First-principles data

Formula & Space group & Functional & Result \\
\hline
UFeB4 & Pbam & DFT-r2SCAN & average Bader charge of U 1.70 e; average Bader charge of Fe 0.44 e; average Bader charge of B -0.53 e \\
C$_{39}$H$_{32}$CuIOP$_2$ & P1, no. 1 & r2SCAN+rVV10 & average Bader charge of Cu 0.32 e; average Bader charge of H 0.05 e; average Bader charge of C -0.10 e; average Bader charge of P 1.81 e; average Bader charge of O -1.20 e; average Bader charge of I -0.57 e \\
KNa2SbBr6 & R3 & r2SCAN+rVV10 & average Bader charge of K 0.85 e; average Bader charge of Na 0.87 e; average Bader charge of Sb 1.46 e; average Bader charge of Br -0.68 e \\
Sn$_2$ScY$_3$ & Ibam, no. 72 & DFT-r2SCAN & average Bader charge of Y 1.20 e; average Bader charge of Sc 1.06 e; average Bader charge of Sn -2.32 e \\
C$_{16}$H$_{11}$F$_3$O & P-1, no. 2 & r2SCAN+rVV10 & average Bader charge of C 0.16 e; average Bader charge of H 0.07 e; average Bader charge of O -1.20 e; average Bader charge of F -0.68 e \\
Zn$_6$Ag$_6$Y & Immm, no. 71 & DFT-r2SCAN & average Bader charge of Y 1.74 e; average Bader charge of Ag -0.35 e; average Bader charge of Zn 0.06 e \\
Sc$_5$Si$_2$Se$_2$ & Cmce, no. 64 & DFT-r2SCAN & average Bader charge of Sc 1.43 e; average Bader charge of Si -2.00 e; average Bader charge of Se -1.58 e \\
RuLaGeSi$_2$ & I4mm, no. 107 & DFT-r2SCAN & average Bader charge of La 1.53 e; average Bader charge of Ru -1.30 e; average Bader charge of Ge -0.58 e; average Bader charge of Si 0.18 e \\
Zn$_2$PbF$_6$ & P-31m, no. 162 & DFT-r2SCAN & average Bader charge of Pb 1.66 e; average Bader charge of Zn 1.51 e; average Bader charge of F -0.78 e \\
AgTe2F11 & Ima2 & DFT-r2SCAN & average Bader charge of Ag 0.86 e; average Bader charge of Te 3.32 e; average Bader charge of F -0.68 e \\
Au$_4$Sr$_2$Ge$_3$Sb & P-4m2, no. 115 & DFT-r2SCAN & average Bader charge of Sr 1.46 e; average Bader charge of Au -0.82 e; average Bader charge of Ge 0.10 e; average Bader charge of Sb 0.08 e \\
Bi$_2$CaSr$_3$O$_9$ & P-1, no. 2 & DFT-r2SCAN & average Bader charge of Sr 1.63 e; average Bader charge of Ca 1.57 e; average Bader charge of Bi 2.56 e; average Bader charge of O -1.29 e \\
RhLa$_2$CaO$_6$ & P2$_1$/c, no. 14 & DFT-r2SCAN & average Bader charge of Ca 1.53 e; average Bader charge of La 2.14 e; average Bader charge of Rh 1.61 e; average Bader charge of O -1.24 e \\
C$_3$H$_8$ClNO$_2$ & P2$_1$/c, no. 14 & r2SCAN+rVV10 & average Bader charge of C 0.79 e; average Bader charge of H 0.24 e; average Bader charge of O -1.20 e; average Bader charge of N -1.16 e; average Bader charge of Cl -0.76 e \\
In$_8$PtY$_2$ & P4/mmm, no. 123 & DFT-r2SCAN & average Bader charge of Y 1.48 e; average Bader charge of Pt -1.33 e; average Bader charge of In -0.20 e \\
NiMgSi$_2$ & P2$_1$/m, no. 11 & DFT-r2SCAN & average Bader charge of Mg 1.63 e; average Bader charge of Ni -1.09 e; average Bader charge of Si -0.27 e \\
Zr5PtZn4 & P4/mmm & DFT-r2SCAN & average Bader charge of Zr 1.23 e; average Bader charge of Pt -1.86 e; average Bader charge of Zn -1.07 e \\
Al$_2$Ba & C2/m, no. 12 & DFT-r2SCAN & average Bader charge of Ba 1.11 e; average Bader charge of Al -0.56 e \\
IrMn$_3$ & Cmcm, no. 63 & DFT-r2SCAN & average Bader charge of Mn 0.52 e; average Bader charge of Ir -1.57 e \\
Hf4FeSi & P4/mcc & DFT-r2SCAN & average Bader charge of Hf 0.80 e; average Bader charge of Fe -1.54 e; average Bader charge of Si -1.67 e \\
Sr6Mn3RuO14 & Amm2 & r2SCAN+U & average Bader charge of Sr 1.61 e; average Bader charge of Mn 1.94 e; average Bader charge of Ru 2.08 e; average Bader charge of O -1.25 e \\
Ni8Rh6Zn & P-1 & DFT-r2SCAN & average Bader charge of Ni 0.13 e; average Bader charge of Rh -0.25 e; average Bader charge of Zn 0.41 e \\
Cu$_5$Pd$_4$Ge & P-1, no. 2 & DFT-r2SCAN & average Bader charge of Pd -0.32 e; average Bader charge of Cu 0.17 e; average Bader charge of Ge 0.41 e \\
Cs$_2$KC$_2$O$_6$ & C2/m, no. 12 & DFT-r2SCAN & average Bader charge of Cs 0.89 e; average Bader charge of K 0.89 e; average Bader charge of C 2.38 e; average Bader charge of O -1.24 e \\
GaFe$_2$Cl$_8$ & Cm, no. 8 & r2SCAN+U+rVV10 & average Bader charge of Fe 1.46 e; average Bader charge of Ga 1.67 e; average Bader charge of Cl -0.57 e \\
Ti$_4$Bi$_4$CaO$_{15}$ & Cmc2$_1$, no. 36 & DFT-r2SCAN & average Bader charge of Ca 1.61 e; average Bader charge of Bi 1.99 e; average Bader charge of Ti 2.31 e; average Bader charge of O -1.25 e \\
NaCa$_4$B$_3$O$_9$ & Ama2, no. 40 & DFT-r2SCAN & average Bader charge of Na 0.89 e; average Bader charge of Ca 1.61 e; average Bader charge of B 2.39 e; average Bader charge of O -1.61 e \\
GaAuMgSc & F-43m, no. 216 & DFT-r2SCAN & average Bader charge of Sc 1.53 e; average Bader charge of Mg 1.59 e; average Bader charge of Au -1.99 e; average Bader charge of Ga -1.13 e \\
Ga$_4$Ti$_2$Dy & I4/mmm, no. 139 & DFT-r2SCAN & average Bader charge of Dy 1.46 e; average Bader charge of Ti 1.03 e; average Bader charge of Ga -0.88 e \\
YTlNa$_2$I$_6$ & R3, no. 146 & r2SCAN+rVV10 & average Bader charge of Na 0.87 e; average Bader charge of Tl 0.61 e; average Bader charge of Y 1.99 e; average Bader charge of I -0.72 e \\
TmCaCsCl$_6$ & P312, no. 149 & r2SCAN+rVV10 & average Bader charge of Cs 0.90 e; average Bader charge of Ca 1.60 e; average Bader charge of Tm 2.14 e; average Bader charge of Cl -0.77 e \\
TbLa$_2$Tl$_3$S$_6$ & C2/m, no. 12 & r2SCAN+rVV10 & average Bader charge of Tl 0.60 e; average Bader charge of La 1.91 e; average Bader charge of Tb 1.94 e; average Bader charge of S -1.26 e \\